Calculated properties

Crystal	Case	Method	Remark	Result
InGaZnO₄ (amorphous, quench rate = 3 K/ps)	In atom (bonded to 5 O; to 6 O without the defect; 2.98 Å from the defect) at an O vacancy holding one H (charge +1; as H on metal; the missing O was bonded to 1 In, 1 Ga and 2 Zn; nearest metals Zn at 1.7 Å, Zn at 1.8 Å, Ga at 2.1 Å, In at 3.0 Å and Zn at 3.2 Å)	HSE06 on r2SCAN geometries	such values missed their lab check, which had only other elements; a learned potential made the glass; includes a lasting rearrangement of the glass	¹¹⁵In nuclear quadrupole coupling constant (C_Q) -324 MHz
amorphous oxide with a metal composition of In:Ga:Zn = 4:2:3	In atom (bonded to 5 O; 3.18 Å from the defect) at interstitial H (charge -1; as H on metal; nearest metals Zn at 1.7 Å, Zn at 1.8 Å, In at 2.4 Å, In at 3.2 Å and Ga at 3.2 Å)	LAK on r2SCAN geometries	such values missed their lab check, which had only other elements; a learned potential made the glass; usually not the lowest form at this charge; includes a lasting rearrangement of the glass	¹¹⁵In nuclear quadrupole coupling constant (C_Q) 156 MHz
amorphous oxide with a metal composition of In:Ga:Zn = 2:1:1	In atom (bonded to 5 O; to 6 O without the defect; 3.33 Å from the defect) at an O vacancy holding one H (charge +1; as H on metal; the missing O was bonded to 3 In and 1 Ga; nearest metals In at 2.0 Å, Ga at 2.0 Å, In at 2.7 Å, In at 3.3 Å and Ga at 3.6 Å)	r2SCAN	such values missed their lab check, which had only other elements; a learned potential made the glass	¹¹⁵In nuclear quadrupole coupling constant (C_Q) -313 MHz; asymmetry parameter of the nuclear quadrupole interaction 0.58
amorphous oxide with a metal composition of In:Ga:Zn = 3:1:2	In atom (bonded to 6 O at 2.13 to 2.27 Å), pristine structure from quench run 5	r2SCAN with semicore states	such values missed their lab check, which had only other elements; a learned potential made the glass	¹¹⁵In nuclear quadrupole coupling constant (C_Q) -103 MHz